First-principles data

trigonal HgLi2K3F9 [#164] was studied in DFT-r2SCAN, where its energy separation to the next valence band of the same spin equals 0.00 eV.
Within DFT-r2SCAN, Y3Pd8Zn [R3m] is found to have a spectral reflectance R(λ) at 450 nm of 56 %, a spectral reflectance R(λ) at 550 nm of 58 %, a spectral reflectance R(λ) at 633 nm of 53 % and a spectral reflectance R(λ) at 650 nm of 52 %.